periclase (MgO), pair made of an oxygen vacancy and titanium substituting for magnesium, in its lowest form at each charge by HSE (remark: not checked against measurements) => (+1/0) thermodynamic transition level above the valence band edge 4.61 eV, pressure coefficient of the (+1/0) transition level relative to the valence band maximum 7 meV/GPa, pressure derivative of the (+1/0) level depth below the conduction-band minimum 58 meV/GPa
Zn2SnO4 (P4122), interstitial Cu by HSE06 + a hydrogenic model with r²SCAN's band mass (remark: a lower state may be missing; less sure for a partly filled d or f shell; the host's gap may be too narrow; this method missed its lab check) => (+1/0) thermodynamic transition level above the valence band edge 3.28 eV, (+1/0) thermodynamic transition level below the conduction band edge 0.03 eV